Simulation summary

Ga2NAs in P-4m2, tetragonal was studied in HSE, where its calculated band gap equals 0.00 eV.